When a free-standing (-101) film of 8 cation layers cut from monoclinic (P21/c) HfO2 (with 1 HCl taken up on each face per 35 Å² cell) is calculated with PBEsol on r2SCAN+rVV10 geometries (remark: not checked against measurements), the specific surface energy (mean of both faces, relative to the crystal and free HCl at 0 K) is 0.48 J m⁻², the relative energy ΔE taking the bulk m-phase (P21/c) and isolated HCl at 0 K as zero is 131.4 meV per cation and the reaction energy per HCl taken up by the bare film (negative if exothermic) is -2.187 eV.
We ran one-shot HSE06 on r2SCAN+rVV10 orbitals and geometries on a free-standing brookite TiO₂(111) slab with 2 cation layers (indices based on a 9.2 × 5.4 × 5.1 Å unit cell, bare surfaces) (remark: not checked against measurements) and found that its specific surface energy (mean of both faces) is 0.85 J m⁻².
We ran RPBE on rescaled PBEsol geometries on the (223) surface of Ir in Fm-3m (unreconstructed, vicinal to (111)) (remark: not checked against measurements) and found that its specific surface energy is 2.33 J m⁻².
When a free-standing (211) slab of antipolar orthorhombic (Pbca) ZrO₂ with 5 cation layers (indices based on a 10.1 × 5.3 × 5.1 Å unit cell, bare surfaces) is calculated with r2SCAN on r2SCAN+rVV10 geometries (remark: not checked against measurements), the specific surface energy (mean of both faces) is 1.24 J m⁻², the total energy relative to the bulk m-phase (P21/c) is 393.2 meV per cation, the bulk energy difference ΔE, parent phase minus monoclinic (P21/c) phase is 39.8 meV per cation and the magnitude of the vacuum-level step across the film is 0.00 eV.